According to HSE06 (relaxed in HSE06), interstitial O in amorphous InGaZnO4 of low density (4.75 g/cm³) (at a site where it rests at charge 0 as a peroxide ion, with O bonded to Zn at 2.01 Å, In at 2.25 Å, and O bonded to Ga at 1.90 Å, In at 2.27 Å) (remark: a learned potential made the glass; not checked against measurements, and a related check on crystals missed; one site in one model; includes a lasting rearrangement of the glass; a lower form of another sort isn't counted) has an acceptor level (−/0) below Ec of 0.60 eV, a double acceptor level (2−/−) below Ec of 1.43 eV, an acceptor level (−/0) above Ev of 2.02 eV and a double acceptor level (2−/−) above Ev of 1.19 eV.